Q: What does MS1 give for Te-site Bi (site 5 of 5) in monoclinic Hg₄MgTe₅ (Cm) (on 1 of 15 sublattice sites) (remark: doubtful: it includes the strain energy of another functional's geometry)?
A: The substitution energy is 1.4 eV.

Q: What does GGA-PBEsol give for La-site Sr in monoclinic Al₃LaO₆ (C2/c) (on 1 of 4 sublattice sites)?
A: The substitution energy is 3.8 eV.

Task: estimate the r2SCAN+D3(BJ)-ATM result for Ba-site La in tetragonal RuBa₂N₂ (I4/mmm) (on 1 of 10 sublattice sites).
Answer: substitution energy -0.8 eV

Q: What does SevenNet-l3i5 (machine-learned potential) give for Ir-site Co in Cu3Au-type Ir₃V (on 1 of 24 sublattice sites)?
A: The substitution energy is 0.3 eV.

Task: estimate the r2SCAN+rVV10 result for Cd substituting for In in In2MnZr2S6 (C2/m) (1 in 6) (remark: not the ground state; doubtful: it includes the strain energy of another functional's geometry).
Answer: substitution energy 0.6 eV

Task: estimate the SOGGA result for Sc-site Ti in cubic Os₇Sc₄Ge₆ (Im3̄m) (on 1 of 8 sublattice sites).
Answer: substitution energy 0.3 eV

Task: estimate the GGA-PBEsol result for Co substituting for Ir (site 2 of 3) in Y2FeIr4P3 (C222) (1 in 12).
Answer: substitution energy 0.2 eV

Q: What does GGA-PBEsol give for Sc-site Zr in rhombohedral Sc₂NO (R3̄m) (on 1 of 26 sublattice sites)?
A: The substitution energy is 0.8 eV.